We ran r2SCAN meta-GGA on V₂PbO₆ (C2/m) and found that its frequency of the lowest Γ-point optical mode (negative values denote imaginary frequencies) is 49.17 1/cm. When ordered Ga₀.₅Al₀.₅BN₂ (R3m) (under an applied pressure of 6 GPa) is calculated with DFT (PBEsol), the frequency of the lowest Γ-point optical mode (negative values denote imaginary frequencies) is 116.8 1/cm, the average κL at 300 K is 42.72 W m⁻¹ K⁻¹, the lattice contribution to the thermal conductivity normal to the c axis at 300 K is 52.35 W m⁻¹ K⁻¹ and the directionally averaged lattice thermal conductivity at 300 K without isotope scattering is 44.77 W m⁻¹ K⁻¹. We ran PET-OMat-S (machine-learned potential) on ordered Mg₀.₂Hg₀.₆Zn₀.₂Te (R3m) (under an applied pressure of 3 GPa) and found that its frequency of the lowest Γ-point optical mode (negative values denote imaginary frequencies) is 14.72 1/cm. We ran PET-OMAD-S (machine-learned potential) on Al₂Ga₂BSb₅ (R3m) and found that its frequency of the lowest Γ-point optical mode (negative values denote imaginary frequencies) is 32.67 1/cm.